Simulation summary

FeO8Se2Sr [No. 2]
functional: r²SCAN+U
remark: without LO-TO splitting
ω_max(Γ): 893 1/cm

LaLi3Se6Y2 [No. 12]
functional: r²SCAN
remark: without LO-TO splitting
ω_max(Γ): 261 1/cm